CsPbPdCl6 in C2 / r2SCAN+rVV10 shifted to the HSE06 gap / calculated absorption threshold measured from the band-gap energy 0.42 eV / optical absorption edge at 10 μm⁻¹ (direct transitions only) 3.15 eV / direct optical absorption coefficient α at λ = 589 nm 0.00 per μm / η_max of an ideal 0.5 μm thick solar cell (direct transitions only) 10.5 %
Ag3Ga in Pmmn / DFT-r2SCAN / optical absorption per unit volume of a small spherical particle in water between 400 and 700 nm 20 μm²/μm³ / optical absorption per unit volume of a small spherical particle in water between 700 and 1350 nm 1.9 μm²/μm³